{"formula": "aqueous reaction SiF3-NH2 + HF + H3O⁺ (Si–N cleavage, silicon nitride cluster model)", "case": "3 further explicit waters, etchant at 1 mol/L, its parts already together, associative path", "xc": "r2SCAN-D4/SMD//B3LYP-D4", "remark": "this method missed its lab check; the change with temperature is unreliable; ωB97M-V's Si-N barriers are far below those from measured etch rates", "log10 of the Eyring rate per bond in s⁻¹ (80 °C, 1 mol/L of preassociated etchant)": 2.3}
{"formula": "H-loss channel forming Hf(O)H⁻ in DEA to gaseous Hf(O)H2", "xc": "CCSD(T)//ωB97X-D3(BJ)", "remark": "not checked against measurements", "thermochemical threshold energy at 0 K [eV]": 1.33}
{"formula": "monoclinic (P21/c) Hf0.25Zr0.75O2 with Sc on 6.25% of the cation sites and compensating vacancies on 1.56% of the O sites", "case": "stress-free, one quasi-random Zr23Hf7Sc2O63 cell", "xc": "DFT-HSE06", "remark": "not checked against measurements", "theoretical band gap (counting any defect levels) [eV]": 5.2}
{"formula": "amorphous Si3N4 surface with 4.3 NH2 and 4.3 NH groups per nm² after MoCl5 reacts with N-H* to form N-MoCl4* and release HCl", "case": "reaction MoCl4* + H2 → MoHCl3* + HCl, 1.16 nm² cell", "xc": "rev-vdW-DF2//r2SCAN+rVV10", "remark": "not checked against measurements; its edge-sharing tetrahedra may be unusually reactive; one patch of a glass that a learned potential made; the precursor's own reaction is doubtful; the slab has a lower form", "activation barrier (from the adsorbed state) [eV]": 0.91, "transition-state energy (relative to the separated reactants) [eV]": 0.83, "reaction energy (from the separated reactants to the separated products) [eV]": 0.95, "reaction energy (from the separated reactants to the separated products, with the surface annealed) [eV]": 0.70}